Simulation summary

compound & space group & system & method & average nearest-neighbor outward relaxation at the defect site [Å] & maximum change in position of a host atom [Å] \\
\hline
AsBGaSb & No. 160 & neutral antimony monovacancy (V$_\text{Sb}$), 28 atoms per supercell & GGA-PBEsol & 0.145 & 0.737 \\
Pb$_{2}$SSe & No. 166 & neutral lead antisite on the selenium site (Pb$_\text{Se}$), 28 atoms per supercell & GGA-PBEsol & 0.061 & 0.108 \\
GePt$_{8}$Si$_{3}$ & No. 10 & neutral silicon monovacancy (V$_\text{Si}$) (site 1 of 2), 24 atoms per supercell & GGA-PBEsol & -0.050 & 0.095 \\
CCaFKO$_{3}$ & No. 187 & neutral oxygen monovacancy (V$_\text{O}$), 28 atoms per supercell & r²SCAN & -0.224 & 0.224 \\